Calculated properties

According to r2SCAN, C substituting for Se (next to 1 Ti and 2 Zr) in ZrTiSe4 (space group P2/m) (1 in 16) (remark: doubtful: it includes the strain energy of another functional's geometry) has a substitution energy of 4.2 eV.
At the r2SCAN level, Co substituting for Si (next to 2 Si and 6 Zr) in ZrSi₂ (zirconium disilicide) (space group C2/c, No. 15) (1-in-20 replacement) shows a substitution energy of 1.0 eV.
At the MACE-MPA-0 (machine-learned potential) level, Sc substituting for Hf (8-fold site) in Hf₃GeO₈ (space group I-42m, No. 121) (1-in-12 replacement) shows a substitution energy of 2.2 eV.
According to SevenNet-l3i5 (machine-learned potential), La substituting for Ti in L12 TiPt₃ (space group Pm-3m, No. 221) (1-in-8 replacement) has a substitution energy of 0.4 eV.
According to r2SCAN+SOC, Se substituting for P in CdSnPAs (space group P1, No. 1) (1-in-10 replacement) (remark: doubtful: it includes the strain energy of another functional's geometry) has a substitution energy of 0.0 eV.
At the PBEsol level, Cu substituting for Co in Mo2Rh3Co3 (space group P-6m2) (1 in 9) shows a substitution energy of 0.5 eV.
At the optB86b-vdW level, Sb substituting for P in Fe₂P₂O₇ (ferrous pyrophosphate) (space group C2/m, No. 12) (1-in-6 replacement) (remark: doubtful: it includes the strain energy of another functional's geometry) shows a substitution energy of 3.9 eV.
According to PBEsol, Br substituting for B in AlB2-type molybdenum diboride (1-in-16 replacement) has a substitution energy of 6.2 eV.